Computed values

Q: What does SevenNet-0+D3(BJ) (machine-learned potential) give for MgZnAs2O7 in C2/m (C2 order with 67% unlike pairs)?
A: The highest zone-centre vibration of the computed cell is 900.1 cm⁻¹.

Task: estimate the PBEsol result for Ca2AsH in P-6m2 (at 6 GPa).
Answer: calculated band gap 1.29 eV

Q: What does optB86b-vdW give for tetragonal GeZrO₄ in P4̄m2, #115?
A: The energy of formation is -2.53 eV per atom.

Q: What does PBEsol give for monoclinic lanthanum tantalum oxide LaTa₃O₉ in C2/m, #12 (-1.6% uniaxial strain parallel to [001])?
A: The energy relative to the unstrained cell is 2.056 meV/atom and the uniaxial stress, positive in tension is -2.730 GPa.

Task: estimate the PBE result for rorisite (CaFCl) in P4/nmm (+3.6% biaxial strain in the (100) plane, other dimensions held).
Answer: energy relative to the unstrained cell 13.05 meV/atom and mean in-plane stress, positive in tension 2.955 GPa

Task: estimate the r2SCAN result for Zn2VSeO7 in P21.
Answer: largest spin moment on one atom 0.340 μB

Q: What does PBEsol give for an isolated sheet of hafnium disulfide?
A: The calculated smallest direct gap is 1.988 eV.

Task: estimate the PBEsol result for orthorhombic PbSiH₈ in Amm2, #38.
Answer: energy of formation 0.27 eV per atom